DFT results

| Formula | Case | Method | Remark | Result |
|---|---|---|---|---|
| amorphous mixed oxide of indium, gallium and zinc in the atomic proportions 3:2:1 | O atom (bonded to 3 In and 1 Zn; 3.81 Å from the defect) at an O vacancy (charge 0; the missing O was bonded to 2 In and 2 Ga; nearest metals In at 2.1 Å, In at 2.1 Å, Ga at 2.1 Å, Ga at 2.4 Å and In at 3.5 Å) | DFT-r2SCAN | not checked against measurements; a learned potential made the glass; with the core hole its sign may differ | O 1s binding energy shift in the initial-state approximation, relative to the O mean in the pristine film -0.36 eV; initial-state O 1s core-level shift (CLS) from the same atom's binding energy in the pristine structure -0.20 eV |
| the product complex of the gas-phase protolysis RuF5 + N2H4 → Ru(NH2NH)F4 + HF | quartet | PW6B95-D3(BJ)//ωB97X-D3(BJ) | not checked against measurements; spin-contaminated | enthalpy change from the free reactants at 298 K -207.5 kJ/mol |
| Ru-doped Pt(111) (one substitutional dopant, site 4.6 Å below the surface) | - | RPBE on rescaled rev-vdW-DF2 geometries | the same calculation in rev-vdW-DF2 missed its lab check on pure metals | Ru_Pt defect formation energy with chemical potentials from solid Ru and solid Pt 0.01 eV |
| clean W(110) surface | reaction HfI4 → HfI3* + I* at a full inhibitor layer of (dimethylamino)trimethylsilane (bound by SiMe3(NMe2) → SiC5H14N* + ½ H2; 2.0 per nm²), 1.48 nm² supercell, gas pressure 10 Pa | transition-state theory on r2SCAN+rVV10 | not checked against measurements; from a constrained structure, not a true saddle; the inhibitors move aside, over an unknown barrier; the rate leaves out the wait in a deeper state, so may be far too fast; the top may be a constrained point on the way into the layer; with estimated vibrations | log10 of the prefactor of the reaction from the adsorbed state in s⁻¹ at 250 °C 13.3; log10 k<sub>fwd</sub> (k<sub>fwd</sub> in s⁻¹, adsorbed reactant) at 250 °C 11.7 |
| Y_Hf + V_O complex at the (100)-plane 180° domain wall in Pca2₁ orthorhombic HfO<sub>2</sub> | tetragonal order retained and polar layers in registry across the DW, defect charge +1, sites (0, 0, 0) and (0.25, -0.25, 0.25) of the nonpolar reference cell, O site coordination 3, 1 pair/51 Å² of DW, DW propagation by intra-tetrahedral O displacement | r2SCAN on r2SCAN+rVV10 geometries | not checked against measurements; the defect changes its form as the wall passes; a layer can be half reversed, so the wall's places are only nominal; the wall slides freely from some places; the fixed cell favours places midway through a step; depends on the cell's width; uncorrected for its images' field, which can attract the wall | highest overall energy barrier for domain-wall motion past the defect in the easier direction 0.819 eV; highest overall energy barrier for domain-wall motion past the defect in the harder direction 0.928 eV |
| W segregant at the Ti-terminated Ru(0001)/TiN(111) coincidence interface | 1 solute per 1.01 nm², 16:13 surface unit cell match, twist angle 13.9°, TiN strain 0.3% and 0.3% | DFT-r2SCAN | not checked against measurements; an idealized interface, with no sites tried inside the TiN | min E<sub>seg</sub> vs. substitutional solute in bulk Ru (E<sub>seg</sub> < 0: segregation favored) -0.11 eV |
| gaseous Ta(OEt)3 | name: triethoxotantalum | ωB97M-V//ωB97X-D3(BJ) | not checked against measurements; the ion is at best metastable | EA_adiab -0.42 eV |
| otherwise H-covered Si(110) | reaction Si3H8(g) → Si2H5* + SiH3* (dissociative adsorption) at two top atoms that surface each other across a trough (bare Si and bare Si), 1.25 nm² cell | r2SCAN+rVV10 | - | ΔE<sub>ZPE</sub> of the intrinsic activation barrier (adsorbed state → TS) -0.03 eV; zero-point energy correction to the transition-state energy relative to the separated reactants -0.03 eV; ΔZPE_ads before reaction 0.00 eV; ZPE contribution to the overall reaction energy, from the separated reactants to the product 0.05 eV |
| gaseous OsO⁻ | quartet, anion of: osmium monoxide | ωB97X-D3(BJ) | - | Hirshfeld charge on Os -0.54 e; Hirshfeld charge on O -0.46 e; Hirshfeld spin population ρ<sub>spin</sub>(Os) 2.62; Hirshfeld spin population ρ<sub>spin</sub>(O) 0.39 |
| ferroelectric orthorhombic hafnium oxide | hafnium vacancy, net magnetization 0 μB (q = -2), 1 μB (q = -3), metastable geometry for q = -3 | DD-r2SCAN | a lower electronic state was found; one charge is never the lowest (negative U); one vibration describes it poorly; such barriers missed their lab check, and real ones can be far lower | classical activation energy for hole capture at charge -3, from the CC diagram 0.27 eV |
| C49-titanium disilicide | (001) single crystal, in-plane transport perpendicular to [100], fully diffuse surface scattering (p = 0) | r2SCAN + a Boltzmann size-effect model | not checked against measurements; its bulk resistivity comes from a calculation that missed its lab check | thin-film resistivity at 295 K and 5 nm thickness 84.6 μΩ-cm; thin-film resistivity at 295 K and 10 nm thickness 62.9 μΩ-cm; thin-film resistivity at 295 K and 20 nm thickness 50.2 μΩ-cm |
| amorphous mixed oxide of indium, gallium and zinc in the atomic proportions 10:1:1 | O atom (bonded to 3 In; 3.23 Å from the defect) at an O vacancy holding one H (charge -1; as H on metal; the missing O was bonded to 3 In; nearest metals In at 2.1 Å, In at 2.2 Å, In at 2.3 Å, In at 2.6 Å and In at 3.6 Å) | DFT-r2SCAN | such values missed their lab check; a learned potential made the glass; it may ionize in a larger cell; metals trap two of the electrons, and in HSE06 such forms are almost never as stable as charge +1 | nuclear quadrupole coupling constant C_Q of ¹⁷O 3.76 MHz; electric field gradient asymmetry parameter 0.57 |